Simulation summary

rev-vdW-DF2 gives Ga substituting for Au (6-fold site) in Au3Sb2 in P21/c (1 in 18) a near-Fermi-level density of states (DOS, window half-width ≈ 0.4 eV) of 0.349 states/eV per atom.
DFT-r2SCAN gives Pt substituting for Pd (next to 6 Cu and 8 Pd) in Pd7Cu4Ga in P-3m1 (1 in 21) (remark: doubtful: the average over energy may be far from the value at the Fermi level itself, and can even change the other way) a near-Fermi-level density of states (DOS, window half-width ≈ 0.4 eV) of 0.592 states/eV per atom.
optB86b-vdW predicts that a Bi_Ta center in SnTa3 in #223 (1 out of 24) has a near-Fermi-level density of states (DOS, window half-width ≈ 0.4 eV) of 0.790 states/eV per atom.
r2SCAN+SOC predicts that Sn8Cu3Au5 in #156 has a near-Fermi-level density of states (DOS, window half-width ≈ 0.4 eV) of 0.328 states/eV per atom.
r2SCAN+rVV10 predicts that GaPd8Ge2 in #71 has a near-Fermi-level density of states (DOS, window half-width ≈ 0.4 eV) of 0.328 states/eV per atom.
mBEEF gives a Zr_Ti center in Rh3Ti in #221 (12.5% Zr doping) a near-Fermi-level density of states (DOS, window half-width ≈ 0.4 eV) of 0.795 states/eV per atom.
r2SCAN+rVV10 predicts that a neutral In-on-Ir antisite in IrInO4 in P21/c (24-atom cell) has a near-Fermi-level density of states (DOS, window half-width ≈ 0.4 eV) of 0.495 states/eV per atom.
DFT-r2SCAN gives CoSc2SiGe in #12 a near-Fermi-level density of states (DOS, window half-width ≈ 0.4 eV) of 0.598 states/eV per atom, a Voigt–Reuss–Hill shear modulus of 81.52 GPa, a VRH Young's modulus of 199.9 GPa, an isotropic Poisson ratio (VRH) of 0.226, a polycrystalline P-wave velocity of 6.739 km/s and a vt (polycrystal) of 4.008 km/s.